First-principles data

protolytic ligand substitution of TaCl<sub>5</sub>(g) with HN(CH<sub>3</sub>)<sub>2</sub>(g) that produces Ta(N(CH<sub>3</sub>)<sub>2</sub>)Cl<sub>4</sub>(g) and releases HCl(g) by ωB97X-D3(BJ) → Ta-N distance (new bond, first product) 1.90 angstrom, Mayer bond index for the Ta-N bond formed in the first product 1.35, Hirshfeld charge of Ta in the first product 0.63 e, r_H–Cl (new bond in product 2) 1.28 angstrom, H–Cl Mayer bond order in the second product (new bond) 0.99
gaseous Ta(NtBu)Br2⁺, singlet, cation of: dibromo(tert-butylimido)tantalum by ωB97X-D3(BJ) → Ta-N internuclear distance 1.714 angstrom, r(Ta-Br) (center to ligand) 2.377 angstrom, θ_Br-Ta-Br 110 degrees, Br–Ta–N angle 105 degrees
gaseous Ta(NMe2)3 by PBE0-D3(BJ) → interatomic distance between the central tantalum atom and the nitrogen atom of the ligand 1.946 angstrom, IAO atomic charge at the Ta centre 0.71 e, Bader partial charge on the Ta centre 1.61 e
gaseous Ta(NtBu)Br⁻, doublet, anion of: bromo(tert-butylimido)tantalum by ωB97X-D3(BJ) → Ta-N internuclear distance 1.788 angstrom, Ta-Br internuclear distance 2.587 angstrom, Br–Ta–N angle 179 degrees
gas-phase silylation Ta((CH3)3CN)(N(CH3)2)3 + Si2H6 → Ta((CH3)3CN)(N(CH3)2)2(SiH3) + SiH3N(CH3)2 by ωB97X-D3(BJ) → R_Ta–N (reacting bond in reactant 1) 2.00 angstrom, Mayer's bond order for the reacting tantalum-nitrogen bond in the first-listed reactant 1.06, Hirshfeld atomic charge on tantalum in reactant 1 0.67 e, Si–Si distance of the second reactant's reacting bond 2.33 angstrom, Si-Si Mayer bond order (reacting bond, second reactant) 0.95, Hirshfeld charge of the reacting Si atom in the second reactant 0.2 e